Simulation summary

transition-state theory with Eckart tunneling on PBE0-D3(BJ)//ωB97X-D3(BJ) predicts that the TiCl$_3$ + HCl abstraction channel of the gas-phase H + TiCl$_4$ reaction (remark: not checked against measurements) has a log10 of the rate constant in cm³ molecule⁻¹ s⁻¹ (100 °C, high-pressure limit) of -11.9, a log10 of the rate constant in cm³ molecule⁻¹ s⁻¹ (200 °C, high-pressure limit) of -11.5, a log10 of the rate constant in cm³ molecule⁻¹ s⁻¹ (300 °C, high-pressure limit) of -11.1 and a log10 of the rate constant in cm³ molecule⁻¹ s⁻¹ (400 °C, high-pressure limit) of -10.9.